- monoclinic HfO2 (P21/c), interstitial Ti, charge +1, spin 1/2, about Ci symmetry, nucleus: O with 4 Hf at 2.15 to 2.29 Å, 3.13 Å from the atom with the most spin, mean of 2 alike: HSE06 hybrid DFT ¹⁷O isotropic hyperfine coupling constant -11.6 MHz, ¹⁷O anisotropic HFCC A_aniso (A∥ = A_iso + 2A_aniso) -3.22 MHz, ¹⁷O quadrupolar coupling constant CQ 0.65 MHz, η 0.70, local spin population from Voronoi analysis 0.029 electrons, net s-electron spin within the atom's projector augmented-wave sphere 0.001 electrons
- InGaZnO4 (P2/m), Ag on Ga's site, Ga and Zn ordered in rows, charge -1, spin 1/2, about Cs symmetry, nucleus: O with 1 Ag at 2.09 Å and 3 In at 2.16 to 2.19 Å, 2.09 Å from the atom with the most spin: PBEsol on HSE06 geometries ¹⁷O isotropic hyperfine coupling constant -38.2 MHz, ¹⁷O anisotropic HFCC A_aniso (A∥ = A_iso + 2A_aniso) -19.1 MHz, ¹⁷O quadrupolar coupling constant CQ -2.15 MHz, local spin population from Voronoi analysis 0.122 electrons
- α-Al2O3 (R-3c), Ga on Al's site, charge +1, spin 1/2, about C1 symmetry, nucleus: O with 3 Al at 1.87 to 1.95 Å and 1 Ga at 2.04 Å, 2.67 Å from the atom with the most spin: PBEsol on HSE06 geometries ¹⁷O isotropic hyperfine coupling constant -0.83 MHz, ¹⁷O anisotropic HFCC A_aniso (A∥ = A_iso + 2A_aniso) -4.85 MHz, ¹⁷O quadrupolar coupling constant CQ 2.22 MHz, local spin population from Voronoi analysis 0.028 electrons
- alpha-quartz SiO2 (P3221), Cr on Si's site, charge +1, spin 1/2, about C2 symmetry, nucleus: O with 2 Si at 1.60 to 1.63 Å, 3.5 Å from the atom with the most spin, mean of 2 alike: DD-PBE0 on HSE06 geometries ¹⁷O isotropic hyperfine coupling constant -0.95 MHz, ¹⁷O anisotropic HFCC A_aniso (A∥ = A_iso + 2A_aniso) -0.42 MHz, ¹⁷O quadrupolar coupling constant CQ -5.56 MHz, local spin population from Voronoi analysis 0.001 electrons
- HfZrO4 (Pc), Fe on Hf's site, polar orthorhombic phase, Hf and Zr in alternate (001) planes, charge +2, spin 2, about C1 symmetry, nucleus: O with 1 Fe at 1.87 Å, 1 Hf at 2.14 Å and 2 Zr at 2.16 to 2.35 Å, 1.87 Å from the atom with the most spin: PBEsol on HSE06 geometries (remark: a lower, rearranged state exists; the ground state is unsure) ¹⁷O isotropic hyperfine coupling constant -0.48 MHz, ¹⁷O anisotropic HFCC A_aniso (A∥ = A_iso + 2A_aniso) 1.85 MHz, ¹⁷O quadrupolar coupling constant CQ -3.94 MHz, local spin population from Voronoi analysis 0.009 electrons
- zinc(II) oxide (ZnO), Zn-site vanadium, charge +2, spin 1/2, about Cs symmetry, nucleus: O with 1 V at 1.82 Å and 3 Zn at 2.10 Å, 1.82 Å from the atom with the most spin: HSE06 hybrid DFT ¹⁷O isotropic hyperfine coupling constant 2.40 MHz, ¹⁷O anisotropic HFCC A_aniso (A∥ = A_iso + 2A_aniso) -6.84 MHz, ¹⁷O quadrupolar coupling constant CQ 1.40 MHz, η 0.36, local spin population from Voronoi analysis 0.016 electrons, p contribution to the site's PAW-sphere spin magnetisation 0.003 electrons
- sinoite (disilicon dinitride oxide), pair made of N-site C and an O monovacancy, charge +2, spin 1/2, about C1 symmetry, nucleus: O with 2 Si at 1.61 to 1.63 Å, 2.77 Å from the atom with the most spin: DD-PBE0 on HSE06 geometries ¹⁷O isotropic hyperfine coupling constant -19.0 MHz, ¹⁷O anisotropic HFCC A_aniso (A∥ = A_iso + 2A_aniso) -3.16 MHz, ¹⁷O quadrupolar coupling constant CQ -5.16 MHz, local spin population from Voronoi analysis 0.021 electrons
- β-Ga2O3 (C2/m), C on O's site next to F on O's site, charge 0, spin 1/2, on the O site with 3 Ga at a mean 1.91 Å and the O site with 3 Ga at a mean 1.87 Å, about C1 symmetry, nucleus: O with 3 Ga at 1.87 to 1.93 Å, 3.04 Å from the atom with the most spin: PBEsol on HSE06 geometries (remark: this charge is never the stable one) ¹⁷O isotropic hyperfine coupling constant -5.92 MHz, ¹⁷O anisotropic HFCC A_aniso (A∥ = A_iso + 2A_aniso) -2.53 MHz, ¹⁷O quadrupolar coupling constant CQ 4.91 MHz, local spin population from Voronoi analysis 0.014 electrons
- bixbyite In2O3 (Ia-3), N on O's site next to interstitial F, charge -1, spin 1/2, about C1 symmetry, nucleus: O with 4 In at 2.13 to 2.23 Å, 2.87 Å from the atom with the most spin: PBEsol on HSE06 geometries (remark: a lower, rearranged state exists) ¹⁷O isotropic hyperfine coupling constant -6.45 MHz, ¹⁷O anisotropic HFCC A_aniso (A∥ = A_iso + 2A_aniso) -9.10 MHz, ¹⁷O quadrupolar coupling constant CQ 2.46 MHz, local spin population from Voronoi analysis 0.052 electrons
- hafnium orthosilicate (HfSiO4) (I41/amd), oxygen divacancy, charge -1, spin 1/2, about C1 symmetry, nucleus: O with 1 Si at 1.62 Å and 2 Hf at 2.23 to 2.27 Å, 2.27 Å from the atom with the most spin: PBEsol on HSE06 geometries (remark: this charge is never the stable one) ¹⁷O isotropic hyperfine coupling constant -21.2 MHz, ¹⁷O anisotropic HFCC A_aniso (A∥ = A_iso + 2A_aniso) -1.65 MHz, ¹⁷O quadrupolar coupling constant CQ 2.76 MHz, local spin population from Voronoi analysis 0.025 electrons
- magnesia (MgO), magnesium–oxygen divacancy, charge +1, spin 1/2, about C4v symmetry, nucleus: O with 5 Mg at 2.14 to 2.24 Å, with the most spin: PBEsol on HSE06 geometries ¹⁷O isotropic hyperfine coupling constant -22.7 MHz, ¹⁷O anisotropic HFCC A_aniso (A∥ = A_iso + 2A_aniso) -70.0 MHz, ¹⁷O quadrupolar coupling constant CQ -8.20 MHz, local spin population from Voronoi analysis 0.481 electrons
- monoclinic zirconium oxide, Zr-site Sb, charge 0, spin 1/2, about C1 symmetry, nucleus: O with 3 Zr at 2.15 to 2.23 Å and 1 Sb at 2.30 Å, 2.3 Å from the atom with the most spin: HSE06 hybrid DFT (remark: this charge is never the stable one) ¹⁷O isotropic hyperfine coupling constant -94.2 MHz, ¹⁷O anisotropic HFCC A_aniso (A∥ = A_iso + 2A_aniso) -19.4 MHz, ¹⁷O quadrupolar coupling constant CQ -2.14 MHz, η 0.31, local spin population from Voronoi analysis 0.129 electrons, net s-electron spin within the atom's projector augmented-wave sphere 0.011 electrons
- rutile (titania), Ti-site Cu, charge +2, spin 5/2, about C1 symmetry, nucleus: O with 3 Ti at 1.91 to 2.00 Å, 3.51 Å from the atom with the most spin, mean of 2 alike: DD-PBE0 on HSE06 geometries (remark: a lower, rearranged state exists) ¹⁷O isotropic hyperfine coupling constant -1.24 MHz, ¹⁷O anisotropic HFCC A_aniso (A∥ = A_iso + 2A_aniso) -1.18 MHz, ¹⁷O quadrupolar coupling constant CQ 1.61 MHz, local spin population from Voronoi analysis 0.036 electrons
- α-quartz GeO2 (P3121), interstitial H, charge 0, spin 1/2, about C1 symmetry, nucleus: O with 2 Ge at 1.74 to 1.82 Å, 1.82 Å from the atom with the most spin: DD-PBE0 on HSE06 geometries (remark: this charge is never the stable one) ¹⁷O isotropic hyperfine coupling constant -79.6 MHz, ¹⁷O anisotropic HFCC A_aniso (A∥ = A_iso + 2A_aniso) -29.0 MHz, local spin population from Voronoi analysis 0.167 electrons